First-principles data

compound, space group, theory, remark, formation energy referenced to the P3m1 phases of ZnSiN₂ and MgSiN₂ [meV/atom]
Mg₂ZnSi₃N₆, "P31m, #157", DFT-PBEsol, doubtful: it includes the strain energy of another functional's geometry, -7.652